compound & symmetry & method & formation energy [eV atom⁻¹] \\
\hline
SmBN2 & R-3c & DFT-r2SCAN & -1.59 \\